Calculated properties

PBEsol gives a Cl atom occupying a N lattice site (Cl_N) (site 1 of 3) in Zr4CN3 in P2/m (1 out of 12) a substitution energy E_sub of 2.98 eV.

rev-vdW-DF2 predicts that a neutral Sb vacancy (next to 1 Al, 2 Ga and 1 In) in In2GaAlSb4 in P1 (32-atom cell) has a computed electronic gap between occupied and empty levels of 0.000 eV.

LDA predicts that a two-dimensional crystal of 2H beta-GaSe (2L) has an E_vac − E_CBM of 4.10 eV. When GaSe (phase not stated) is measured, the electron affinity is 3.35 eV.

revPBE+D3(BJ) gives MgGeAs2 in I-42d an atomic volume of 24.2 Å^3/atom.